First-principles data

formula, space group, case, method, result
NbFeCo3Cu3, P-4m2, -1.2% uniaxial deformation along [001], PET-OMat-S (machine-learned potential), strain energy 0.636 meV/atom; σ_uniaxial (tensile > 0) -1.393 GPa
AlCl3, C2/m, +0.5% uniaxial deformation along [010], PBE+D3(BJ), strain energy 0.095 meV/atom; σ_uniaxial (tensile > 0) 0.332 GPa
WTeO6, R-3, +3% (0001) biaxial strain, PET-OMat-S (machine-learned potential), strain energy 8.345 meV/atom; mean in-plane normal stress in the tension-positive convention 3.390 GPa
ordered GaTe0.5Se0.5, P-3m1, +1.5% uniaxial deformation along [1-100], MACE-MPA-0+D3(BJ) (machine-learned potential), strain energy 1.176 meV/atom; σ_uniaxial (tensile > 0) 0.926 GPa